crystal	symmetry	system	functional	remark	result
MnFeNi6	P4/mmm, #123	ε_biax = -0.75% in the (001) plane	SevenNet-0 (machine-learned potential)	-	energy difference ΔE with respect to the unstrained lattice 0.714 meV atom⁻¹; mean biaxial stress (tension positive) -1.334 GPa
C15 ZrV2	Fd-3m	-1.2% biaxial strain in the (001) plane	PET-OMAD-S (machine-learned potential)	-	energy difference ΔE with respect to the unstrained lattice 0.093 meV atom⁻¹; mean biaxial stress (tension positive) -0.068 GPa
KFeCl3	Pnma	-1.5% biaxial strain in the (010) plane	MACE-MPA-0 (machine-learned potential)	-	energy difference ΔE with respect to the unstrained lattice 1.419 meV atom⁻¹; mean biaxial stress (tension positive) -0.610 GPa
VWO5	Pmn2_1, #31	ε_biax = -2.4% in the (001) plane	MACE-MPA-0 (machine-learned potential)	-	energy difference ΔE with respect to the unstrained lattice 15.35 meV atom⁻¹; mean biaxial stress (tension positive) -8.059 GPa
RhCo11	Pmm2	+4.5% biaxial strain in the (100) plane, other dimensions held	MACE-MPA-0 (machine-learned potential)	-	energy difference ΔE with respect to the unstrained lattice 58.02 meV atom⁻¹; mean biaxial stress (tension positive) 16.54 GPa
Mo4S7Se	P3m1, #156	ε_biax = -1.5% in the (0001) plane	PBE+D3(BJ)	-	energy difference ΔE with respect to the unstrained lattice 7.344 meV atom⁻¹; mean biaxial stress (tension positive) -4.360 GPa
Ba2SnTiO6	P4/mmm, #123	ε_biax = +3% in the (001) plane	PET-OMat-S (machine-learned potential)	-	energy difference ΔE with respect to the unstrained lattice 20.36 meV atom⁻¹; mean biaxial stress (tension positive) 7.403 GPa
W3MoSe6Te2	Pmm2, #25	-2% uniaxial deformation along [001]	PBE+D3(BJ)	-	energy difference ΔE with respect to the unstrained lattice 4.684 meV atom⁻¹; stress along the uniaxial loading direction (positive for tension) -3.566 GPa
KLi6BiO6	R-3m, #166	uniaxially strained by +1.5% along [1-100], zero transverse strain	PET-OMAD-S+D3(BJ) (machine-learned potential)	-	energy difference ΔE with respect to the unstrained lattice 1.047 meV atom⁻¹; stress along the uniaxial loading direction (positive for tension) 2.159 GPa
GaAlN2	P3m1	+1% uniaxial strain along [1-100]	DFT (PBEsol)	-	energy difference ΔE with respect to the unstrained lattice 0.997 meV atom⁻¹; stress along the uniaxial loading direction (positive for tension) 3.041 GPa
Pb2CdSn3Te6	P4/mmm, #123	-1% uniaxial deformation along [110]	DFT (PBE)	-	energy difference ΔE with respect to the unstrained lattice 1.123 meV atom⁻¹; stress along the uniaxial loading direction (positive for tension) -1.101 GPa
zinc-blende GaN	F-43m	+1.5% uniaxial strain along [111]	GFN1-xTB (tight binding)	-	energy difference ΔE with respect to the unstrained lattice 1.508 meV atom⁻¹; stress along the uniaxial loading direction (positive for tension) 2.479 GPa
Pt5RuGe2Si	Pm, #6	ε_biax = +1% in the (100) plane	PET-OMat-S (machine-learned potential)	-	energy difference ΔE with respect to the unstrained lattice 1.523 meV atom⁻¹; mean biaxial stress (tension positive) 1.527 GPa
Sr2HgB2O6	R-3m	-3% biaxial strain in the (0001) plane	PET-OMAD-S+D3(BJ) (machine-learned potential)	-	energy difference ΔE with respect to the unstrained lattice 19.79 meV atom⁻¹; mean biaxial stress (tension positive) -8.757 GPa
BN	P-6m2, #187	ε_biax = +3% in the (0001) plane	rVV10	-	energy difference ΔE with respect to the unstrained lattice 48.87 meV atom⁻¹; mean biaxial stress (tension positive) 27.02 GPa
PtCo3GeSi3	Pm, #6	ε_biax = +2.4% in the (001) plane	MACE-MPA-0 (machine-learned potential)	-	energy difference ΔE with respect to the unstrained lattice 12.64 meV atom⁻¹; mean biaxial stress (tension positive) 6.334 GPa
Ge2SbAsTe5	P3m1, #156	ε_biax = +1.6% in the (0001) plane	rev-vdW-DF2	-	energy difference ΔE with respect to the unstrained lattice 3.653 meV atom⁻¹; mean biaxial stress (tension positive) 1.246 GPa
In8Se7S	P3m1, #156	+1.5% [11-20]/[0001] shear strain	MACE-MPA-0+D3(BJ) (machine-learned potential)	-	energy difference ΔE with respect to the unstrained lattice 0.199 meV atom⁻¹; shearing stress (τ) 0.145 GPa
TaTeSe	-	2D sheet, +1.6% in-plane uniaxial strain perpendicular to the shortest lattice vector	PET-MAD-S 1.6 (machine-learned potential)	-	energy difference ΔE with respect to the unstrained lattice 1.671 meV atom⁻¹; uniaxial stress as force per unit width (positive for tension) 0.919 N/m
rhombohedral BaTiO3	-	-2% uniaxial deformation along [0001]	rigid-ion Morse (force field)	doubtful	energy difference ΔE with respect to the unstrained lattice 5.060 meV atom⁻¹; stress along the uniaxial loading direction (positive for tension) -6.348 GPa
Ag3In3SnSb	Pm, #6	ε_biax = +1.2% in the (010) plane	r2SCAN meta-GGA	-	energy difference ΔE with respect to the unstrained lattice 1.077 meV atom⁻¹; mean biaxial stress (tension positive) 0.369 GPa
HfWTi2O8	Pmm2	+1.5% biaxial strain in the (001) plane	PET-MAD-S 1.6 (machine-learned potential)	doubtful: it relaxed to a cell whose proportions differ from the given one's by over 8%	energy difference ΔE with respect to the unstrained lattice 1.549 meV atom⁻¹; mean biaxial stress (tension positive) 1.096 GPa
NaBaZrBiO6	P4/nmm, #129	-0.5% uniaxial deformation along [110]	MACE-MPA-0 (machine-learned potential)	-	energy difference ΔE with respect to the unstrained lattice 0.296 meV atom⁻¹; stress along the uniaxial loading direction (positive for tension) -1.262 GPa
PBr3	P6_3, #173	ε_biax = -1% in the (0001) plane	rev-vdW-DF2	-	energy difference ΔE with respect to the unstrained lattice 0.475 meV atom⁻¹; mean biaxial stress (tension positive) -0.144 GPa
SiO2	P212121	+1.5% biaxial strain in the (100) plane	Vashishta (force field)	-	energy difference ΔE with respect to the unstrained lattice 1.310 meV atom⁻¹; mean biaxial stress (tension positive) 0.982 GPa
ReMoO6	P4/mmm, #123	uniaxially strained by +2% along [100], zero transverse strain	DFT (PBEsol)	doubtful	energy difference ΔE with respect to the unstrained lattice 9.739 meV atom⁻¹
LiMg6MnO8	P4/mmm, #123	ε_biax = -1% in the (100) plane	PET-OMat-S (machine-learned potential)	-	energy difference ΔE with respect to the unstrained lattice 1.651 meV atom⁻¹; mean biaxial stress (tension positive) -2.887 GPa
RuCo2NiSi8	C2/m, #12	ε_biax = +1% in the (010) plane	GFN1-xTB (tight binding)	-	energy difference ΔE with respect to the unstrained lattice 1.369 meV atom⁻¹; mean biaxial stress (tension positive) 1.398 GPa
LiAlW2O8	P2, #3	ε_biax = -0.75% in the (100) plane	PET-OMAD-S (machine-learned potential)	-	energy difference ΔE with respect to the unstrained lattice 0.993 meV atom⁻¹; mean biaxial stress (tension positive) -2.121 GPa
WMoS4	-	sheet, -1.5% biaxial strain in its plane	Stillinger-Weber (force field)	-	energy difference ΔE with respect to the unstrained lattice 5.960 meV atom⁻¹; mean in-plane stress (σ_xx + σ_yy)/2 (negative in compression) -2.348 N/m
SnS2	-	sheet, +3% biaxial strain in its plane	PET-MAD-S 1.6 (machine-learned potential)	-	energy difference ΔE with respect to the unstrained lattice 20.50 meV atom⁻¹; mean in-plane stress (σ_xx + σ_yy)/2 (negative in compression) 2.650 N/m
ScIn4GaN6	P3m1, #156	ε_biax = +0.5% in the (0001) plane	SevenNet-0 (machine-learned potential)	-	energy difference ΔE with respect to the unstrained lattice 0.488 meV atom⁻¹; mean biaxial stress (tension positive) 1.025 GPa